First-principles data

When the (110) surface of VSnO4 [I41md] (t_film = 4.6 Å) is calculated with GAM, the work function Φ is 5.47 eV.
When the (110) surface of Nb3Rh [Fm-3m] (9.0 Å film) is calculated with HSE, the work function Φ is 4.53 eV.